{"formula": "lutetium oxyiodide (LuOI)", "sg": "Pmmn", "xc": "r2SCAN+D4", "net magnetization [μ_B/atom]": 0.00}
{"formula": "double perovskite K₂NaAlH₆", "xc": "DFT (r2SCAN)", "density [g/cc]": 1.72, "ΔE vs. competing phases [meV per atom]": -31, "cohesive energy [eV per atom]": 2.39}
{"formula": "Pd₂FeSn", "sg": "Fm3̄m", "xc": "DFT (r2SCAN)", "volume [Å3/atom]": 15.8}
{"formula": "Bi(BF₄)F₂", "sg": "Cm", "xc": "r2SCAN+rVV10", "remark": "without LO-TO splitting", "highest-frequency Γ mode without LO–TO splitting [cm⁻¹]": 1154}